{"compound": "vacancy on the Ga site near the interface of Al2O3 and As-terminated In0.5Ga0.5As (001)", "system": "interface 2 (lower, As-terminated In0.5Ga0.5As (001) vs Al2O3), 2.4 Å into In0.5Ga0.5As, site with 4 As bonds", "method": "r2SCAN", "remark": "one site in one model; shallow levels aren't counted; the defect moves or rebonds away from this site", "stable charge across the gap of In0.5Ga0.5As [e]": 1}